ωB97X-D3(BJ) predicts that gaseous Se(SiMe3)2 (name: bis(trimethylsilyl)selenium) has a Se-Si distance (center to ligand) of 2.275 Å and a Si-Se-Si angle of 103 degrees.
rev-vdW-DF2 predicts that MoCl5 adsorbed on Mo(110) precovered with 8.0 Cl per nm² (1.12 nm² cell) (remark: this method missed its lab check on clean surfaces; the layer rearranges into a higher form than its reference, and a lower one may exist; an adsorbed state may be short-lived; it may split as it lands; it binds differently on the clean surface) has a change in adsorption energy from the clean surface (positive if weaker) of 5.23 eV.